First-principles data

Within HSE06 hybrid DFT, NSnZr$_{3}$ (Cmcm, No. 63) is found to have a DOS within ~0.2 eV of E$_{F}$ of 0.349 states/eV per atom.

Cs2CrBr6 (Fm-3m) (+2% uniaxial strain along [110]) was studied in r2SCAN meta-GGA, where its DOS within ~0.2 eV of E$_{F}$ equals 1.604 states/eV per atom, its spin polarisation near the Fermi level equals 50.01 %, its maximum local spin moment equals 2.900 μ_B, its E$_{strain}$ equals 0.269 meV per atom and its stress along the uniaxial loading direction (positive for tension) equals 0.189 GPa.

Within DFT (PBEsol), Au$_{3}$Ni$_{3}$Sn$_{2}$ (Pm, No. 6) is found to have a DOS within ~0.2 eV of E$_{F}$ of 0.515 states/eV per atom.

PSb (C2/m, No. 12) (pressurized to 0.5 GPa) was studied in rSCAN, where its DOS within ~0.2 eV of E$_{F}$ equals 0.208 states/eV per atom and its average band velocity magnitude at E$_{F}$ equals 10.54 10⁵ m/s.